Q: What does r²SCAN-D4/SMD//B3LYP-D4 give for the aqueous cleavage of the Si-Si bond of Si(OH)3-SiH2PH2 (a cluster model of phosphorus-doped silicon) by HF (3 additional explicit water molecules, 1 M etchant, associative mechanism) (remark: this method missed its lab check)?
A: The Gibbs energy barrier at 25 °C (largest rise from the reactants or any minimum reached first) is 70.0 kJ/mol and the log10 of the Eyring rate per bond in s⁻¹ (25 °C, 1 mol/L of etchant) is 0.5.

Task: estimate the r²SCAN-D4/SMD//B3LYP-D4 result for Ge-Ge bond cleavage by F⁻ in the germanium cluster model GeH₂(GeH₃)-GeH₃ in water (1 M etchant, +4 explicit H2O, direct reaction, no adduct formed) (remark: this method missed its lab check; ωB97M-V's barriers for Ge and SiGe are far above those from measured etch rates).
Answer: Gibbs energy barrier at 25 °C (largest rise from the reactants or any minimum reached first) 144.7 kJ/mol and log10 of the Eyring rate per bond in s⁻¹ (25 °C, 1 mol/L of etchant) -12.6

Q: What does ωB97M-V/SMD//B3LYP-D4 give for the B-O bond-breaking step in the acid hydrolysis of borosilicate glass by aqueous H₃O⁺ (cluster model B(OH)₂-OSi(OH)₃) (2 additional explicit water molecules, 1 M etchant, associative mechanism) (remark: this method missed its lab check; probably too high, as the hydronium must stay beside the bond)?
A: The Gibbs energy barrier at 25 °C (largest rise from the reactants or any minimum reached first) is 65.6 kJ/mol, the log10 of the Eyring rate per bond in s⁻¹ (25 °C, 1 mol/L of etchant) is 1.3 and the log10 of the second-order Eyring rate constant per bond in L mol⁻¹ s⁻¹ (25 °C, dilute limit) is 1.3.

Q: What does ωB97M-V/SMD//B3LYP-D4 give for the aqueous cleavage of the Si-O bond of SiF3-OTi(OH)3 (a cluster model of a silicate of Ti) by HF (3 further explicit waters, etchant at 1 mol/L, associative path) (remark: this method missed its lab check; the metal has fewer neighbors than in many solids, so may react far more easily than its film; the metal may hold too few waters; forms with a further bridge, which can be much lower, were left out)?
A: The Gibbs energy barrier at 25 °C (largest rise from the reactants or any minimum reached first) is 46.6 kJ/mol and the log10 of the Eyring rate per bond in s⁻¹ (25 °C, 1 mol/L of etchant) is 4.6.

Q: What does ωB97M-V/C-PCM//B3LYP-D4 give for the aqueous cleavage of the Al-O bond of AlCl2(H2O)-OAl(OH)2(H2O) (a cluster model of Al2O3) by H2O2 (keeping its O-O bond) (3 further explicit waters, etchant at 1 mol/L, a path on which the metal first binds the new group) (remark: this method missed its lab check; the metal has fewer neighbors than in many solids, so may react far more easily than its film; the metal may hold too few waters; ωB97M-V's barriers on metals are below measured ones; forms with a further bridge, which can be much lower, were left out)?
A: The Gibbs energy barrier at 25 °C (largest rise from the reactants or any minimum reached first) is 55.6 kJ/mol and the log10 of the Eyring rate per bond in s⁻¹ (25 °C, 1 mol/L of etchant) is 3.0.

Task: estimate the LC-ωPBE-D3(BJ)/SMD//B3LYP-D4 result for the reaction of HCl with YCl₂(H₂O)–OY(OH)₂(H₂O) (model compound for Y₂O₃) that cleaves the Y–O linkage in aqueous solution (3 additional explicit water molecules, 1 M preassociated etchant, incoming ligand binds to the metal first) (remark: this method missed its lab check; the metal has fewer neighbors than in many solids, so may react far more easily than its film; the metal may hold too few waters; ωB97M-V's barriers on metals are below measured ones; forms with a further bridge, which can be much lower, were left out).
Answer: Gibbs energy barrier at 25 °C (largest rise from the reactants or any minimum reached first) 48.6 kJ/mol and log10 of the Eyring rate per bond in s⁻¹ (25 °C, 1 mol/L of preassociated etchant) 4.3

Q: What does ωB97M-V/C-PCM//B3LYP-D4 give for neutral Si–O bond hydrolysis in Si(OH)F₂–OSiH₃ (SiO₂ cluster model) in water (neat H₂O, 6 added explicit H₂O, associative route other than the lowest-lying one located) (remark: this method missed its lab check)?
A: The Gibbs energy barrier at 25 °C (largest rise from the reactants or any minimum reached first) is 44.9 kJ/mol.

Q: What does ωB97M-V/C-PCM//B3LYP-D4 give for the reaction of Si(NH₂)₃-N(SiH₃)₂ (cluster model of silicon nitride) with H₂O₂ in water that cleaves the Si-N bond of the cluster while leaving the O-O bond of H₂O₂ intact (3 additional explicit water molecules, 1 M etchant, associative mechanism) (remark: this method missed its lab check; probably overstates the barrier, as another protonated group would leave first; rough, as its top isn't a saddle; ωB97M-V's Si-N barriers are far below those from measured etch rates)?
A: The Gibbs energy barrier at 25 °C (largest rise from the reactants or any minimum reached first, even off the path) is 83.7 kJ/mol and the log10 of the Eyring rate per bond in s⁻¹ (25 °C, 1 mol/L of etchant) is -1.9.